Q: What does DFT (PBEsol) give for TiSr$_{3}$SiO$_{7}$ [I4mm]?
A: The static dielectric constant κ is 144.6.